Task: estimate the PBEsol with spin–orbit coupling result for testibiopalladite (PdSbTe).
Answer: ħω_p 3.8 eV, vF,rms 0.54 ×10⁶ m/s, D(EF) including both spins 0.43 per eV per atom, λ 0.37, transport electron-phonon coupling constant 0.37 and λtr-weighted median phonon energy 10 meV

Q: What does r²SCAN give for ErNi2Ge2 [I4/mmm]?
A: The ħω_p is 5.0 eV, the vF,rms is 0.51 ×10⁶ m/s, the D(EF) including both spins is 0.57 per eV per atom, the λ is 0.47, the transport electron-phonon coupling constant is 0.50 and the λtr-weighted median phonon energy is 11 meV.

Task: estimate the r²SCAN result for Ni3Sn [P63/mmc].
Answer: ħω_p 4.1 eV, vF,rms 0.39 ×10⁶ m/s, D(EF) including both spins 0.53 per eV per atom, λ 0.16, transport electron-phonon coupling constant 0.17 and λtr-weighted median phonon energy 18 meV

Q: What does PBEsol with spin–orbit coupling give for Ta4CuGe [I422]?
A: The ħω_p is 3.4 eV, the vF,rms is 0.36 ×10⁶ m/s, the D(EF) including both spins is 0.56 per eV per atom, the λ is 0.40, the transport electron-phonon coupling constant is 0.42 and the λtr-weighted median phonon energy is 13 meV.